Simulation summary

(101)-oriented PtAuSn4 surface [P4/mmm], 3.8 Å film
functional: N12
remark: doubtful
density of states N(E) averaged over approximately E_F ± 0.2 eV: 0.656 states/eV per atom

(0001)-oriented Fr2ThI6 surface [P-3m1], 13.7 Å film
functional: PBEsol
surface energy: 0.0 J/m2

Al4PAs2Sb [Amm2], N incorporated on the As sublattice, 1 in 12
functional: r2SCANh
computed largest gap near E_F: 1.096 eV
computed occupied-unoccupied gap: 1.096 eV

Nb2Pt3S8Se2 [P-3m1], As incorporated on the Se sublattice, 1 in 6
functional: r2SCAN+D3(BJ)
a: 3.500 Å
unit cell dimension c: 27.88 Å
⟨d⟩ from the doped site to its 3 NNs: 2.460 Å
volumetric strain based on volume per atom: -0.372 %

Ti2Pt9Zn [P4/mmm]
functional: mBEEF
density of states N(E) averaged over approximately E_F ± 0.4 eV: 0.483 states/eV per atom

Li2ZnGeO4 [Pmn21]
functional: rigid-ion Morse (force field)
Hill-averaged shear modulus G_H: 38.47 GPa
modulus of elasticity (Hill average): 103.6 GPa
Poisson's ratio (Voigt–Reuss–Hill average): 0.347
longitudinal sound velocity v_l (polycrystalline): 6.311 km s⁻¹
transverse wave speed c_T in a polycrystalline solid: 3.058 km s⁻¹
Debye characteristic temperature from elastic data: 461.5 K

WPd3Cu2 [P4/mmm]
functional: PBEsol
formation energy per atom: -0.1 eV per atom

Hf3ZrTaS10 [P3m1], neutral S vacancy (site 4 of 10), 45-atom cell, from the pure elements
functional: rVV10
formation energy E_f: 2.7 eV

W3Se2S3Te [Cm]
functional: r2SCAN+D3(BJ)
remark: doubtful
CBM effective mass: 0.52 m_e

(001)-oriented CaPdAs2 surface [Cmcm], 6.9 Å film
functional: r2SCAN
density of states N(E) averaged over approximately E_F ± 0.2 eV: 0.490 states/eV per atom

Ga2Se2Te [I41md], Br incorporated on the Se sublattice, 1 in 16
functional: HSE06
remark: doubtful: it includes the strain energy of another functional's geometry
substitution energy: 1.8 eV

(010)-oriented Al2Si2O7 surface [P21/c], 14.0 Å film
functional: MS0
electron affinity (EA): 3.1 eV

Ti4V2Co5Ir [Cm]
functional: PET-OMat-S (machine-learned potential)
Hill-averaged shear modulus G_H: 57.71 GPa
modulus of elasticity (Hill average): 155.9 GPa
highest phonon frequency at q = 0 for the cell used in the calculation: 306.4 1/cm
formation energy referenced to the Immm phases of Ti6Co5Ir and V6Co5Ir: 10.36 meV/atom
Poisson's ratio (Voigt–Reuss–Hill average): 0.351
longitudinal sound velocity v_l (polycrystalline): 5.557 km s⁻¹

Sc3Pt2Ag3 [P-62m]
functional: r2SCAN
formation energy per atom: -0.8 eV per atom

Pb2HfTiO6 [Cm], neutral Pb vacancy (site 1 of 2), 30-atom cell, from the pure elements
functional: rSCAN
remark: doubtful: it includes the strain energy of another functional's geometry
formation energy E_f: 5.2 eV

Y2PdGa2 [C2/m], Zn incorporated on the Ga sublattice (4-fold site), 25% Zn
functional: r2SCAN
a: 10.67 Å
unit-cell parameter b: 4.293 Å
unit cell dimension c: 10.51 Å
⟨d⟩ from the doped site to its 4 NNs: 2.635 Å
volumetric strain based on volume per atom: -0.298 %

Co4Pd2Ni [R3m], (11-20) surface, 6.4 Å film
functional: PBEsol
surface energy: 2.2 J/m2

(101)-oriented SrHF surface [P4/nmm], 13.3 Å film
functional: PBEsol+D3
IP: 4.7 eV

CdZn5S5Se [Cm], neutral S vacancy (site 2 of 5), 36-atom cell, from the pure elements
functional: r2SCAN
formation energy E_f: 3.9 eV

Ca3GeN [Pm-3m], neutral N vacancy, 35-atom cell, from the pure elements
functional: LDA
remark: doubtful: it includes the strain energy of another functional's geometry
formation energy E_f: 1.7 eV

GdPd2Si [Pnma]
functional: r2SCAN
density of states N(E) averaged over approximately E_F ± 0.4 eV: 0.397 states/eV per atom
spin polarisation near the Fermi level: 10.67 %
Hill-averaged shear modulus G_H: 48.29 GPa
modulus of elasticity (Hill average): 129.1 GPa
highest spin moment of any atom: 7.121 μ_B
Poisson's ratio (Voigt–Reuss–Hill average): 0.337

(100)-oriented Ca3Hf2TaN6 surface [C2/m], 6.9 Å film
functional: PBEsol
work function: 2.0 eV

(11-20)-oriented TlMnSbI6 surface [P312], 15.0 Å film
functional: r2SCAN
highest spin moment of any atom: 4.617 μ_B

Ti2Ir2CoCuAl2 [P-4m2], neutral Cu vacancy, 32-atom cell
functional: r2SCAN
mean outward displacement of first-shell atoms from the defect site: -0.061 Å
max. displacement of host atoms: 0.090 Å